Simulation summary

Formula & Space group & System & Functional & Result \\
\hline
Na2Mg2O3 & P21/c & temperature: 300 & r2SCAN & lattice thermal conductivity along the most conductive direction at 300 K (BTE, r2SCAN) 3.51 W/m·K; directionally averaged lattice thermal conductivity κ_l at 300 K for a monoisotopic composition (Peierls–Boltzmann equation, r2SCAN) 2.56 W/m·K; fractional four-phonon contribution to the inverse lifetime of heat-carrying phonons at 300 K from Boltzmann transport theory at the r2SCAN level 24.8 %; MFP below which phonons contribute 50% of κ_lat at 300 K (r²SCAN, BTE) 1.6 nm; lattice thermal conductivity along the a axis at 300 K from the Boltzmann transport equation with r2SCAN 3.48 W/m·K; phonon thermal conductivity along b at 300 K from r²SCAN Boltzmann transport calculations 1.98 W/m·K \\
Li6UO6 (hexalithium uranate) & R-3m & - & r2SCAN & lattice thermal conductivity along the most conductive direction at 300 K (BTE, r2SCAN) 10.88 W/m·K \\
As3Be2PSn2 & C2 & - & r2SCAN+rVV10 & lattice thermal conductivity along the most conductive direction at 300 K (BTE, r2SCAN) 25.52 W/m·K \\
As4Ba3Si2 & C2/c & - & r2SCAN & lattice thermal conductivity along the most conductive direction at 300 K (BTE, r2SCAN) 1.41 W/m·K; relative increase in r²SCAN κ_lat at T = 300 K on removing phonon-isotope scattering 0.7 % \\